Computed values

Crystal & Space group & Theory & Calculated E$_{g}$ [eV] \\
\hline
monoclinic ZrCl$_{4}$ & P2/c, #13 & HSE06 & 4.84 \\